Calculated properties

| compound | case | functional | remark | energy per atom relative to the bulk metal [eV] |
|---|---|---|---|---|
| a 5-atom Pd cluster on hydroxylated monoclinic HfO2(-111), with 2.3 terminal OH and 2.3 bridging OH per nm² | lowest form found, unreacted with the surface | r²SCAN+rVV10 | this method missed its lab check; this method wrongly makes the bulk metal magnetic | 1.55 |